Ba<sub>2</sub>Pt<sub>3</sub>AgGa<sub>4</sub> (#115) by r²SCAN -> density of electronic states at ε<sub>F</sub> 0.55 per eV per atom
Rb<sub>4</sub>PbU<sub>3</sub>S<sub>12</sub> (#229) by r2SCAN+rVV10 -> Rb 4p electron count per atom (filled states) 6.0, rubidium 4p band centre (filled states only, valence band top at zero) -10.21 eV, Pb 6s electron count per atom (filled states) 1.8, lead 6s band centre (filled states only, valence band top at zero) -6.86 eV, Pb 6p electron count per atom (filled states) 1.6, U 6d electron count per atom (filled states) 3.0
Zr<sub>4</sub>Nb<sub>2</sub>C<sub>3</sub>Bi<sub>3</sub> (#15) by r²SCAN -> Bi 6s electron count per atom (filled states) 1.7, centre of gravity of the occupied Bi 6s states with respect to the Fermi energy -11.55 eV, Bi 6p electron count per atom (filled states) 3.4, centre of gravity of the occupied Bi 6p states with respect to the Fermi energy -3.36 eV
Ni<sub>3</sub>PtAl<sub>4</sub> (#123) by r²SCAN -> imaginary dielectric function ε<sub>2</sub> (interband only) at 0.5 eV 49, imaginary dielectric function ε<sub>2</sub> (interband only) at 0.75 eV 18, imaginary dielectric function ε<sub>2</sub> (interband only) at 1 eV 7.6, imaginary dielectric function ε<sub>2</sub> (interband only) at 1.25 eV 5.6, imaginary dielectric function ε<sub>2</sub> (interband only) at 1.5 eV 5.3, imaginary dielectric function ε<sub>2</sub> (interband only) at 2 eV 6.7
SrLaIn (Pnma) by r²SCAN -> density of electronic states at ε<sub>F</sub> 0.095 per eV per atom
ZnIn<sub>2</sub>Te<sub>3</sub>Se (#1) by r2SCAN+rVV10 -> elastic stiffness C11 47.3 GPa, elastic stiffness C12 27.5 GPa, elastic stiffness C13 25.1 GPa, elastic stiffness C22 48.1 GPa, elastic stiffness C23 25.1 GPa, elastic stiffness C33 46.9 GPa
K2InGaF6 (R-3) by r²SCAN -> V/N 16.9 Å^3/atom
Mn<sub>2</sub>VO<sub>5</sub> (#15) by r2SCAN+U -> computed volume deformation potential of the minimum direct band gap -3.93 eV, volume dependence of the magnetic moment, ∂ln m/∂ln V 0.25, K 109 GPa